Computed values

Compound, Space group, experiment, Functional, Remark, Formation energy per atom [eV atom⁻¹]
cubic Ga4PN3, P-43m, -, PET-OMAD-S (machine-learned potential), -, -0.4
tetragonal CoAgAl2, P4/mmm, -, DFT-LDA, doubtful: it includes the strain energy of another functional's geometry, -0.4
monoclinic AgPS3, C2/m, -, MACE-MPA-0 (machine-learned potential), -, -0.2
monoclinic In4Ga3AlN8, Pm, -, DFT-LDA, -, -0.6
monoclinic Sn4Ge3, C2/m, -, GGA-PBE, doubtful: it includes the strain energy of another functional's geometry, 0.2
rock-salt ScS, -, "formation enthalpy = -2.14 eV/atom (NaCl type, 298 K)", r2SCAN meta-GGA, doubtful: it includes the strain energy of another functional's geometry, -2.1
zincite (ZnO), -, "formation enthalpy = -1.803 eV/atom (powder, 298 K, inactive, BET 0.5 m2/g)", DFT-LDA, doubtful: it includes the strain energy of another functional's geometry, -1.7
Si3GeO8, P3, -, MACE-MPA-0 (machine-learned potential), -, -2.7